DFT results

Pb2BaTe2Se (space group Immm) (lattice fixed to that of SrPb2Te2Se) was studied in RS-DDH, where its calculated smallest direct gap equals 1.668 eV.
Within HSE06, SrBa4Se4S (space group Immm) (on the lattice of SrPb4Se4S) is found to have a calculated smallest direct gap of 2.563 eV.
Within GW (G0W0@HSE06), InPO4 (space group P6222) is found to have a calculated smallest direct gap of 6.946 eV.
Within HSE06+D3(BJ), Mo3SSe5 (space group Cm) (biaxially strained by +1.5% in the (001) plane) is found to have a calculated smallest direct gap of 1.875 eV.
C6H9N5Pd (space group P-1) was studied in TASK, where its calculated smallest direct gap equals 3.825 eV.
AlGa2B2P5 (space group R3m) was studied in HSE06, where its calculated smallest direct gap equals 1.572 eV.
PtSeS (space group Pm) (Pm order with 46% unlike pairs) was studied in TM, where its calculated smallest direct gap equals 0.840 eV.
Within HSE06, Ti3Sr2BaO9 (space group P-3m1) (under uniaxial strain of +2.4% in the [11-20] direction, other dimensions fixed) is found to have a calculated smallest direct gap of 3.382 eV.